Experiment gives Na2ZrCl6 (P-3m1) a density of 2.34 g/cm³. r2SCAN predicts that tetragonal sodium hexachlorozirconate (space group #87) has a mass density of 2.344 g/cm³, an average nearest-neighbor distance of 2.545 angstrom, a unit cell dimension a of 7.550 angstrom, a unit-cell parameter c of 8.699 angstrom and an average nearest-neighbor distance around Na (CN = 8) of 3.298 angstrom. r2SCAN predicts that Sc4Te5S (space group P-1) has a mass density of 4.974 g/cm³, an average nearest-neighbor distance of 2.755 angstrom, a unit cell dimension a of 6.945 angstrom, a b lattice parameter of 7.006 angstrom, a unit-cell parameter c of 7.043 angstrom and an average nearest-neighbor distance around S (CN = 4) of 2.655 angstrom. r2SCAN predicts that tetragonal TiGeO4 (space group #88) has a mass density of 5.395 g/cm³, an average nearest-neighbor distance of 1.806 angstrom, a unit cell dimension a of 4.692 angstrom, a unit-cell parameter c of 10.32 angstrom and an average nearest-neighbor distance around Ti (CN = 8) of 2.108 angstrom. r2SCAN predicts that TiMnRhSn (space group F-43m) has a mass density of 9.160 g/cm³, an average nearest-neighbor distance of 2.673 angstrom, a unit cell dimension a of 6.173 angstrom and a mean distance between the rhodium site and the 8 closest atoms of 2.673 angstrom. r2SCAN predicts that orthorhombic Nb2Ni2SiGe (space group #74) has a mass density of 8.062 g/cm³, an average nearest-neighbor distance of 2.428 angstrom, a unit cell dimension a of 5.069 angstrom, a b lattice parameter of 5.078 angstrom, a unit-cell parameter c of 12.93 angstrom and an average nearest-neighbor distance around Si (CN = 4) of 2.303 angstrom. r2SCAN predicts that cubic Rb2NaZnF6 (space group #225) has a mass density of 4.164 g/cm³, an average nearest-neighbor distance of 2.184 angstrom, a unit cell dimension a of 8.413 angstrom and a mean distance between the rubidium site and the 12 closest atoms of 2.979 angstrom. r2SCAN predicts that monoclinic MgCdH2O2F2 (space group #6) has a mass density of 4.299 g/cm³, an average nearest-neighbor distance of 1.469 angstrom, a unit cell dimension a of 4.740 angstrom, a b lattice parameter of 3.217 angstrom, a unit-cell parameter c of 5.289 angstrom and a β angle of the conventional unit cell of 90.47 °. r2SCAN gives trigonal HfTi2SnC4 (space group #156) a mass density of 6.376 g/cm³, an average nearest-neighbor distance of 2.074 angstrom, a unit cell dimension a of 3.526 angstrom, a unit-cell parameter c of 10.67 angstrom and a mean distance between the tin site and the 4 closest atoms of 2.168 angstrom. HSE06 gives trigonal RbScZnCl6 (space group #149) a mass density of 2.517 g/cm³, an average nearest-neighbor distance of 2.576 angstrom, a unit cell dimension a of 6.494 angstrom, a unit-cell parameter c of 7.380 angstrom and an average nearest-neighbor distance around Cl (CN = 2) of 2.488 angstrom. r2SCAN gives tetragonal MgIn2GeN4 (space group #121) a mass density of 5.832 g/cm³, an average nearest-neighbor distance of 1.978 angstrom, a unit cell dimension a of 4.838 angstrom, a unit-cell parameter c of 9.308 angstrom and a mean distance between the indium site and the 4 closest atoms of 2.150 angstrom. r2SCAN gives MgHg3Te4 (space group Amm2) a mass density of 6.728 g/cm³, an average nearest-neighbor distance of 2.824 angstrom, a unit cell dimension a of 4.643 angstrom, a b lattice parameter of 9.255 angstrom, a unit-cell parameter c of 13.06 angstrom and a mean distance between the magnesium site and the 4 closest atoms of 2.806 angstrom. rVV10 predicts that monoclinic ZrTiSe4 (space group #10) has a mass density of 5.200 g/cm³, an average nearest-neighbor distance of 2.627 angstrom, a unit cell dimension a of 6.102 angstrom, a b lattice parameter of 3.708 angstrom, a unit-cell parameter c of 6.422 angstrom and a β angle of the conventional unit cell of 90.07 °.